According to HSE06, BaCaMgF6 in P-31c has a computed E_g^dir of 8.87 eV and a computed SOC-corrected band gap of 8.86 eV.